Compound, System, Functional, Remark, Result
amorphous oxide with a metal composition of In:Ga:Zn = 2:1:1, "O atom (neighbours Ga at 1.90 Å (which has 4 O), In at 2.11 Å (4 O), In at 2.17 Å (5 O); 2.47 Å from the defect) at an O vacancy (charge +1; the missing O was bonded to 3 In and 1 Zn; nearest metals In at 2.1 Å, Zn at 2.2 Å, In at 2.2 Å, In at 2.6 Å and Ga at 3.3 Å)", DFT-r2SCAN, a learned potential made the glass; it may ionize in a larger cell; this form is never the stable one in HSE06, net s spin on the atom (in its PAW sphere) 0.010 electrons; net p spin on the atom (in its PAW sphere) 0.024 electrons
am-Ga2O3, "H atom (neighbours Ga at 1.75 Å (which has 4 O); nearest O at 2.03 and 2.21 Å) at interstitial H (charge 0; as H on metal; nearest metals Ga at 1.8 Å, Ga at 2.2 Å, Ga at 2.6 Å, Ga at 2.8 Å and Ga at 3.4 Å)", HSE06 on r2SCAN geometries, a learned potential made the glass; this form is never the stable one in HSE06, net s spin on the atom (in its PAW sphere) 0.243 electrons
a-In-Ga-O (cation ratio In:Ga = 1:5), "H atom (neighbours Ga at 2.18 Å (which has 4 O); nearest O at 2.31 and 2.44 Å) with the most spin in its sphere at interstitial H (charge 0; as H on metal; nearest metals Ga at 2.2 Å, In at 2.8 Å, Ga at 2.8 Å, Ga at 3.0 Å and Ga at 3.1 Å)", DFT-r2SCAN, a learned potential made the glass; the structure isn't a minimum in HSE06; this form is never the stable one in HSE06, net s spin on the atom (in its PAW sphere) 0.337 electrons
melt-quenched amorphous InGaZnO4 (quench rate 3 K/ps), "In atom (neighbours O at 2.07, 2.19, 2.22, 2.29 and 2.38 Å; nearest metal Ga at 2.84 Å; 1.95 Å from the defect) with the most spin in its sphere at an O vacancy (charge +1; the missing O was bonded to 1 In, 1 Ga and 1 Zn; nearest metals Ga at 1.6 Å, Zn at 1.8 Å, In at 2.0 Å, Zn at 3.4 Å and In at 3.4 Å)", DFT-r2SCAN, a learned potential made the glass; this form is never the stable one in HSE06, net s spin on the atom (in its PAW sphere) 0.077 electrons; net p spin on the atom (in its PAW sphere) 0.049 electrons; net d spin on the atom (in its PAW sphere) 0.009 electrons
a-In-Zn-O (cation ratio In:Zn = 1:5), "Zn atom (neighbours O at 1.93, 1.96, 1.97 and 2.02 Å; nearest metal Zn at 2.97 Å; 2.41 Å from the defect) at interstitial H (charge 0; as H on metal; nearest metals Zn at 1.7 Å, Zn at 1.7 Å, Zn at 2.4 Å, Zn at 2.5 Å and Zn at 2.9 Å)", HSE06 on r2SCAN geometries, a learned potential made the glass; the structure isn't a minimum in HSE06; this form is never the stable one in HSE06, net s spin on the atom (in its PAW sphere) -0.003 electrons; net p spin on the atom (in its PAW sphere) -0.003 electrons; net d spin on the atom (in its PAW sphere) 0.006 electrons
amorphous oxide with a metal composition of In:Ga:Zn = 5:1:6, "O atom (neighbours Zn at 1.99 Å (which has 4 O), In at 2.09 Å (4 O), In at 2.19 Å (5 O), Zn at 2.24 Å (5 O); 2.83 Å from the defect) at an O vacancy (charge +1; the missing O was bonded to 2 In, 1 Ga and 1 Zn; nearest metals Ga at 1.8 Å, In at 2.0 Å, Zn at 2.4 Å, In at 2.7 Å and In at 3.6 Å)", DFT-r2SCAN, a learned potential made the glass; this form is never the stable one in HSE06, net s spin on the atom (in its PAW sphere) 0.003 electrons; net p spin on the atom (in its PAW sphere) 0.053 electrons
a-Ga-Zn-O (cation ratio Ga:Zn = 1:2), "Zn atom (neighbours O at 1.90, 1.95, 2.11 and 2.36 Å; H at 1.62 Å; nearest metal Zn at 2.83 Å; 1.62 Å from the defect) at interstitial H (charge 0; as H on metal; nearest metals Zn at 1.6 Å, Zn at 1.7 Å, Ga at 2.6 Å, Zn at 2.7 Å and Zn at 2.9 Å)", HSE06 on r2SCAN geometries, a learned potential made the glass; the structure isn't a minimum in HSE06; this form is never the stable one in HSE06, net s spin on the atom (in its PAW sphere) 0.009 electrons; net p spin on the atom (in its PAW sphere) 0.017 electrons; net d spin on the atom (in its PAW sphere) 0.045 electrons
amorphous oxide with a metal composition of In:Ga:Zn = 3:1:1, "In atom (neighbours O at 2.11, 2.13, 2.15 and 2.21 Å; nearest metal Zn at 2.98 Å; 2.12 Å from the defect) at an O vacancy (charge +1; the missing O was bonded to 3 In; nearest metals In at 1.9 Å, In at 2.1 Å, In at 2.7 Å, Zn at 3.2 Å and In at 3.6 Å)", HSE06 on r2SCAN geometries, a learned potential made the glass; this form is never the stable one in HSE06, net s spin on the atom (in its PAW sphere) 0.060 electrons; net p spin on the atom (in its PAW sphere) 0.068 electrons; net d spin on the atom (in its PAW sphere) 0.010 electrons
amorphous oxide with a metal composition of In:Ga:Zn = 2:1:2, "In atom (neighbours O at 2.06, 2.07, 2.09, 2.21 and 2.31 Å; nearest metal Zn at 2.92 Å; 5.73 Å from the defect) at an O vacancy holding one H (charge 0; as H on metal; the missing O was bonded to 1 In, 1 Ga and 1 Zn; nearest metals Ga at 1.8 Å, Zn at 1.9 Å, In at 2.7 Å, Zn at 3.0 Å and Zn at 3.3 Å)", HSE06 on r2SCAN geometries, a learned potential made the glass; it may ionize in a larger cell; this form is never the stable one in HSE06, net s spin on the atom (in its PAW sphere) 0.005 electrons; net p spin on the atom (in its PAW sphere) 0.002 electrons; net d spin on the atom (in its PAW sphere) 0.002 electrons
amorphous In-Ga-Zn oxide (In:Ga:Zn = 1:1:4), "H atom (neighbours Zn at 1.63 Å (which has 3 O), Ga at 1.83 Å (4 O); nearest O at 2.42 and 2.43 Å) at an O vacancy holding one H (charge 0; as H on metal; the missing O was bonded to 2 Ga and 2 Zn; nearest metals Zn at 1.4 Å, Ga at 1.9 Å, Ga at 2.3 Å, Zn at 2.6 Å and Zn at 3.0 Å)", HSE06 on r2SCAN geometries, a learned potential made the glass; this form is never the stable one in HSE06, net s spin on the atom (in its PAW sphere) 0.030 electrons
amorphous In-Ga oxide (In:Ga = 1:1), "In atom (neighbours O at 2.14, 2.17, 2.18, 2.24, 2.27 and 2.37 Å; nearest metal Ga at 2.99 Å; 3.95 Å from the defect) at an O vacancy (charge +1; the missing O was bonded to 2 In and 1 Ga; nearest metals In at 2.1 Å, In at 2.3 Å, Ga at 3.3 Å, In at 3.4 Å and In at 3.6 Å)", HSE06 on r2SCAN geometries, a learned potential made the glass; it may ionize in a larger cell; this form is never the stable one in HSE06, net s spin on the atom (in its PAW sphere) 0.004 electrons; net p spin on the atom (in its PAW sphere) 0.000 electrons; net d spin on the atom (in its PAW sphere) 0.000 electrons
a-Ga-Zn-O (cation ratio Ga:Zn = 1:1), "H atom (neighbours Zn at 1.67 Å (which has 3 O), Zn at 1.90 Å (4 O); nearest O at 2.24 and 2.54 Å) at interstitial H (charge 0; as H on metal; nearest metals Zn at 1.7 Å, Zn at 1.9 Å, Ga at 3.1 Å, Zn at 3.4 Å and Ga at 3.6 Å)", DFT-r2SCAN, a learned potential made the glass; the structure isn't a minimum in HSE06; this form is never the stable one in HSE06, net s spin on the atom (in its PAW sphere) 0.179 electrons
amorphous oxide with a metal composition of In:Ga:Zn = 5:1:3, "In atom (neighbours O at 2.09, 2.10, 2.15, 2.15 and 2.27 Å; nearest metal Zn at 3.09 Å; 5.23 Å from the defect) at an O vacancy (charge +1; the missing O was bonded to 3 In and 1 Zn; nearest metals Zn at 1.8 Å, In at 2.2 Å, In at 2.3 Å, In at 2.5 Å and In at 3.6 Å)", LAK on r2SCAN geometries, a learned potential made the glass; it may ionize in a larger cell; this form is never the stable one in HSE06, net s spin on the atom (in its PAW sphere) 0.002 electrons; net p spin on the atom (in its PAW sphere) 0.000 electrons; net d spin on the atom (in its PAW sphere) 0.000 electrons
amorphous oxide with a metal composition of In:Ga:Zn = 1:1:2, "O atom (neighbours Zn at 1.95 Å (which has 4 O), Zn at 1.98 Å (4 O), Zn at 1.98 Å (4 O), In at 2.24 Å (4 O); 3.75 Å from the defect) at an O vacancy (charge +1; the missing O was bonded to 2 In and 1 Ga; nearest metals In at 2.1 Å, Ga at 2.5 Å, In at 2.6 Å, Zn at 3.1 Å and In at 4.0 Å)", LAK on r2SCAN geometries, a learned potential made the glass; this form is never the stable one in HSE06, net s spin on the atom (in its PAW sphere) 0.007 electrons; net p spin on the atom (in its PAW sphere) 0.071 electrons
amorphous oxide with a metal composition of In:Ga:Zn = 1:2:1, "In atom (neighbours O at 2.07, 2.19, 2.19, 2.20 and 2.21 Å; nearest metal Zn at 3.06 Å; 2.4 Å from the defect) at an O vacancy holding one H (charge 0; as H on metal; the missing O was bonded to 2 In and 1 Ga; nearest metals Zn at 1.7 Å, Ga at 1.9 Å, In at 2.4 Å, In at 2.5 Å and In at 3.8 Å)", HSE06 on r2SCAN geometries, a learned potential made the glass; it may ionize in a larger cell; this form is never the stable one in HSE06, net s spin on the atom (in its PAW sphere) 0.004 electrons; net p spin on the atom (in its PAW sphere) 0.002 electrons; net d spin on the atom (in its PAW sphere) 0.001 electrons
a-Ga-Zn-O (cation ratio Ga:Zn = 5:1), "Zn atom (neighbours O at 1.90, 1.93, 2.00 and 2.09 Å; nearest metal Ga at 2.85 Å; 5.06 Å from the defect) at an O vacancy (charge +1; the missing O was bonded to 2 Ga and 1 Zn; nearest metals Ga at 1.7 Å, Ga at 2.5 Å, Zn at 2.8 Å, Ga at 3.4 Å and Ga at 3.6 Å)", LAK on r2SCAN geometries, a learned potential made the glass; it may ionize in a larger cell; this form is never the stable one in HSE06, net s spin on the atom (in its PAW sphere) 0.005 electrons; net p spin on the atom (in its PAW sphere) 0.002 electrons; net d spin on the atom (in its PAW sphere) 0.000 electrons